Simulation summary

*Mo(C$_6$H$_6$)(NH$_2$) → *Mo(C$_6$H$_6$) + *NH$_2$ on β-Mo$_2$N(001) (Mo/N-terminated); harmonic transition-state theory on r2SCAN+rVV10//rev-vdW-DF2 (remark: the same calculation in rev-vdW-DF2 missed its lab check on barriers); log10 of the forward rate constant in s⁻¹ (200 °C) 5.9; log10 of the forward rate constant in s⁻¹ (300 °C) 7.1; log10 of the forward rate constant in s⁻¹ (400 °C) 8.0; log10 of the backward rate constant in s⁻¹ (300 °C, per site at unit coverages) 9.3
substitutional P on the Si site 4.6 Å below the Si/Ti-terminated C54-TiSi$_2$(131) surface, axis convention a < b < c; BEEF-vdW on rescaled rev-vdW-DF2 geometries (remark: the same calculation in rev-vdW-DF2 missed its lab check on pure metals); substitution energy (P taken from gaseous PH3 minus 3/2 H2, Si returned to solid Si) -0.56 eV
isolated slab with 6 metal-atom layers built from bulk P42/nmc ZrO$_2$ in the (110) orientation, 3.6 × 3.6 × 5.2 Å cell setting, +1.5% equibiaxial strain, adsorbate-free, no symmetry breaking allowed; r2SCAN+rVV10 (remark: not checked against measurements; keeps its phase only while its symmetry is held); mean cation Bader charge in cation layer 1 (counted from the surface, mean of both faces) 2.61 e; mean cation Bader charge in cation layer 2 (counted from the surface, mean of both faces) 2.68 e; mean cation Bader charge in cation layer 3 (counted from the surface, mean of both faces) 2.68 e
bare ruthenium(0001), reaction Hf(OtBu)4 → C16H35HfO4* + H* (by C-H scission; Hf(OtBu)4 = tetrakis(tert-butoxo)hafnium) at a full inhibitor layer of butylphosphonic acid (bound by BuPO3H2 → PC4H10O3* + ½ H2; 5.7 per nm²), 1.57 nm² of surface per supercell; rev-vdW-DF2//r2SCAN+rVV10 (remark: not checked against measurements; a surface atom is drawn up, over an unknown barrier; from a constrained structure, not a true saddle; its electronic state is in doubt; the reference layer relaxed to a lower form); transition-state energy (relative to the separated reactants) 8.58 eV; activation barrier (from the adsorbed state) 9.25 eV; shift of the transition-state energy by the inhibitor (inhibited less uninhibited surface, each at its best site) 10.13 eV
the gas-phase dissociation AlMe2(NiPr2) → AlMe2 + NiPr2; PBE0-D3(BJ)//ωB97X-D3(BJ) (remark: not checked against measurements); bond dissociation energy at 0 K 3.76 eV
wurtzite Al$_{0.67}$Sc$_{0.33}$N(0001) capacitor with short-circuited Pt(111) electrodes, 8 cation planes thick, ordered alloy with zigzag chains of the rarer cation, fcc Pt strained to fit the film, abrupt single-domain model, with Al in place of all the outermost cations at its top interface, polarized away from the top interface; r2SCAN+rVV10 (remark: not checked against measurements); out-of-plane polarization in the film's middle as a share of the bulk's 101 %
CH$_2$NC(ads) on CoSi(100) with Co/Si termination; rev-vdW-DF2; net Bader charge on the adsorbate -0.74 e; work function change on adsorption (one adsorbate per 1.17 nm²) -0.12 eV; highest harmonic wavenumber of the adsorbate 2973 cm-1
La$_3$TiBi$_5$ (space group P6$_3$/mcm, No. 193), r²SCAN geometry; r2SCAN + Boltzmann transport with a constant mean free path (remark: not checked against measurements; without dispersion, so weakly bound layers or chains may lie too far apart); transverse orbital magnetoresistance Δρ/ρ (averaged over three axes, with field times mean free path at 100 T nm) 3.5 %; transverse orbital magnetoresistance Δρ/ρ (averaged over three axes, with field times mean free path at 1000 T nm) 60 %; longitudinal orbital magnetoresistance Δρ/ρ (averaged over three axes, with field times mean free path at 100 T nm) 2.3 %; longitudinal orbital magnetoresistance Δρ/ρ (averaged over three axes, with field times mean free path at 1000 T nm) 33 %
zinc-blende indium(III) phosphide, Ga-on-P substitution, M$_{tot}$ = 3 μ_B at q = +1, M$_{tot}$ = 2 μ_B at q = 0; r2SCAN (remark: the same atoms are lower as another defect; the spin is unsure; this method missed its lab check); transition level above valence band (+1/0) 0.22 eV; transition level below conduction band (+1/0) 0.81 eV
rhombohedral-stacked WS$_2$ bilayer in the AbA BcB configuration, under 0.5 GPa of vertical compressive stress, atomic planes lettered upward, capitals mark anions; HSE06 on r2SCAN+rVV10 geometries (remark: not checked against measurements); computed band gap 1.86 eV
amorphous In-Ga-Zn oxide (In:Ga:Zn = 4:1:1), In atom (with a share of the trapped electrons; neighbours O at 2.07, 2.10 and 2.19 Å; nearest metal In at 2.98 Å; 1.69 Å from the defect) at an O vacancy (charge 0; the missing O was bonded to 4 In; nearest metals In at 1.7 Å, In at 1.9 Å, In at 2.4 Å, In at 2.7 Å and In at 3.5 Å); HSE06 on r2SCAN geometries (remark: such values missed their lab check, which had only other elements; a learned potential made the glass; the sign means little, as η is near 1); quadrupole coupling C_Q of ¹¹⁵In -239 MHz; field-gradient asymmetry η 0.87
F interstitial in amorphous Ga-Zn-O (Ga:Zn = 1:5), E$_F$ at the CBM, referenced to ½F$_2$; DD-PBE0 (remark: a learned potential made the glass; not checked against measurements); standard deviation over sites of the formation energy (charge -1) 0.25 eV
pair of neutral C and As atoms in vacuum, pair potential normalized to the Coulomb repulsion of the bare nuclei, lowest electronic state obtained; scalar-relativistic r2SCAN (remark: not checked against measurements); screening function (1.5 Å apart) -0.00197
Mo$_5$Si$_3$ (pentamolybdenum trisilicide) (space group I4/mcm, No. 140), N at an interstitial site; r2SCAN + defect scattering theory (remark: not checked against measurements); residual resistivity in the dilute limit (averaged over directions) 37.0 μΩ cm per at.%; residual resistivity in the dilute limit (along a) 35.1 μΩ cm per at.%; residual resistivity in the dilute limit (along c) 41.0 μΩ cm per at.%
Pd$_3$Tl$_2$Se$_2$ (space group R$\bar{3}$m, No. 166), r²SCAN geometry; HSE06 + Boltzmann transport with a constant mean free path (remark: the same calculation in r2SCAN missed its lab check); apparent carrier density from the size of the mean Hall coefficient at 295 K 1.71 ×10²² cm⁻³; Hall mobility at 295 K per nm of mean free path 1.49 cm²/(V s)
O-modified H:Si$_{0.5}$Ge$_{0.5}$(100)-(2×1) (0.8 O adsorbed per nm², initially one H per dimer atom), reaction H2O(g) → O(surface) + H2(g), periodic surface cell, 1.23 nm² in area; r2SCAN+rVV10 (remark: this method missed its lab check on metals; a rebuilt layer, which a real surface needn't reach; one random arrangement of the alloy); mean reaction energy (from zero up to this coverage) -1.14 eV
aqueous cleavage of the Si-C bond of Si(OH)3-C2H5 (a cluster model of a low-k film, as made or after a plasma) by HF, 3 additional explicit water molecules, 1 M etchant, associative mechanism; LC-ωPBE-D3(BJ)/SMD//B3LYP-D4 (remark: this method missed its lab check); Gibbs energy barrier at 25 °C (largest rise from the reactants or any minimum reached first) 165.6 kJ/mol; log10 of the Eyring rate per bond in s⁻¹ (25 °C, 1 mol/L of etchant) -16.2
single Al adatom on suspended single-layer 1H-MoS$_2$ containing one S vacancy in its upper face, at 6% biaxial tension, relaxed adsorption geometry, approach from above; r2SCAN+rVV10 (remark: this method missed its lab check); height above the sheet's mid-plane 1.15 Å
SiF$_3$CH$_3$(a) → CH$_3$(a) + SiF$_3$(a) on the molybdenum (110) surface; r2SCAN+rVV10//rev-vdW-DF2 (remark: not checked against measurements); reaction energy (each species adsorbed separately) -1.20 eV
wurtzite aluminum nitride, Si-on-N substitution, M$_{tot}$ = 1 μ_B at q = 0, M$_{tot}$ = 0 μ_B at q = -1; HSE06; mass-weighted displacement ΔQ between the charge states (0/-1) 1.36 amu^½ Å; largest displacement of an atom between the charge states (0/-1) 0.12 Å
amorphous InGaO_x (In/Ga = 1/5), In atom (bonded to 6 O; 3.86 Å from the defect) at an O vacancy holding one H (charge -1; as H on metal; the missing O was bonded to 3 Ga; nearest metals Ga at 1.9 Å, Ga at 2.0 Å, Ga at 2.6 Å, Ga at 3.2 Å and Ga at 3.4 Å); HSE06 on r2SCAN geometries (remark: such values missed their lab check, which had only other elements; a learned potential made the glass; metals trap two of the electrons, and in HSE06 such forms are almost never as stable as charge +1); quadrupole coupling C_Q of ¹¹⁵In -203 MHz
one Pt atom on a free-standing trigonal-prismatic (1H) TaS$_2$ monolayer lacking one S atom in the upper face and the S atom directly beneath it, at its landing site; rev-vdW-DF2 (remark: the same calculation in r2SCAN+rVV10 missed its lab check); distance from the sheet's mid-plane 1.20 Å
wurtzite AlN with Sc on 12.5% of the cation sites, stress-free, one quasi-random Al42Sc6N48 cell, lowest unconstrained path found for polarization reversal in 48 formula units; PBEsol (remark: not checked against measurements); switching barrier 77.8 meV per formula unit
gaseous InF3(CO), name: carbonyltrifluoroindium; binary-encounter-Bethe (BEB) theory on Hartree-Fock orbitals with an ωB97M-V threshold (remark: not checked against measurements); peak total electron-impact ionization cross section 8.77 Å²; electron energy at the peak of the ionization cross section 118 eV
bixbyite yttria, oxygen–yttrium divacancy, lowest-energy configuration for each charge state; HSE06 (remark: not checked against measurements); change in formation energy at a hydrostatic volume change of -1.5% (charge -3, Fermi level at the valence band top) 188 meV; change in formation energy at a hydrostatic volume change of +1.5% (charge -3, Fermi level at the valence band top) -203 meV; change in formation energy at -2% biaxial strain in the (001) plane in the most favourable orientation (charge -3, Fermi level at the valence band top) 71 meV; change in formation energy at +2% biaxial strain in the (001) plane in the most favourable orientation (charge -3, Fermi level at the valence band top) -503 meV; change in formation energy at -1% strain under uniaxial stress along [110] in the most favourable orientation (charge -3, Fermi level at the valence band top) -23 meV; change in formation energy at +1% strain under uniaxial stress along [110] in the most favourable orientation (charge -3, Fermi level at the valence band top) -142 meV
one N atom replacing one O atom in amorphous In-Ga oxide (In:Ga atomic ratio 1:2), first shell of the O site before the defect is introduced: Ga at 1.78 Å, In at 2.05 and 2.12 Å; HSE06 (relaxed in HSE06) (remark: a learned potential made the glass; not checked against measurements, and a related check on crystals missed; one site in one model); reaction energy of filling the O vacancy (negative if favourable) (from ½N2, charge 0 when empty and -1 when filled, Fermi level at the conduction band minimum) 0.94 eV; reaction energy of filling the O vacancy (negative if favourable) (from ½N2, charge +2 when empty and -1 when filled, Fermi level at the conduction band minimum) -0.72 eV
CoSi$_2$ (cobalt disilicide) (space group Fm$\bar{3}$m, No. 225), Cr-on-Si substitution; r2SCAN; relaxation volume (192-site supercell) 0.4 Å³; distance from the defect atom to the nearest Co atom 2.26 Å; Bader charge of the Cr defect atom 0.84 e
copper at a Σ3 (112)[1$\bar{1}$0] symmetrical tilt grain boundary in face-centered cubic iridium, occupying Ir lattice sites, 5.52 solutes per nm²; r2SCAN; shortest Cu-Ir distance 2.63 Å; shortest Cu-Cu distance 2.72 Å; Bader charge of the Cu solute 0.34 e; expansion normal to the boundary, relative to the clean one -0.11 Å
the second transition state in the aqueous cleavage of the Si-Si bond of SiH-Si at a corner of a ten-atom cage cut from silicon and capped with H, as on a (111) face (a cluster model of silicon) by HF2⁻, 3 further explicit waters, etchant at 1 mol/L, associative path; at this point: Si-Si breaks and H transfer; B3LYP-D4/C-PCM; Si-Si distance (bond to the leaving group) 3.540 Å; magnitude of the imaginary frequency 96 cm-1
interstitial N at the Σ5 (310)[001] symmetric tilt grain boundary in L12 Al$_3$Sc, area per solute atom of 1.06 nm²; r2SCAN (remark: not checked against measurements); segregation energy from an interstitial site in bulk Al3Sc (negative if bound) (most stable site) -1.18 eV
Si–N scission of a water-solvated silicon nitride cluster (Si(NHSiH$_3$)$_2$(OH)-NHSiH$_3$) by H$_3$PO$_4$ in combination with the H$_3$O⁺ cation, with 3 extra water molecules treated explicitly, 1 mol L⁻¹ preassembled etchant, via an associative pathway; r2SCAN-D4/SMD//B3LYP-D4 (remark: this method missed its lab check; the change with temperature is unreliable; ωB97M-V's Si-N barriers are far below those from measured etch rates); log10 of the Eyring rate per bond in s⁻¹ (80 °C, 1 mol/L of preassociated etchant) 5.3; log10 of the Eyring rate per bond in s⁻¹ (160 °C, 1 mol/L of preassociated etchant) 4.8
ZnO(0001) (wurtzite, hydroxylated, bridging OH 5.6/nm²), full inhibitor layer of butanethiol (bound by BuSH + OH* → C4H9S* + H2O), 1.44 nm² surface unit cell, packing density 5.5 molecules/nm²; r2SCAN+rVV10; highest occupied level of the slab (relative to vacuum) -5.04 eV; lowest unoccupied level of the slab (relative to vacuum) -3.34 eV